First-principles data

| Compound | Space group | Theory | V/N [A^3/atom] |
|---|---|---|---|
| Cd3SbBr3 | Pm-3m | DFT (LDA) | 26.3 |
| V2Si2O7 | Fd-3m | DFT-PBEsol | 8.6 |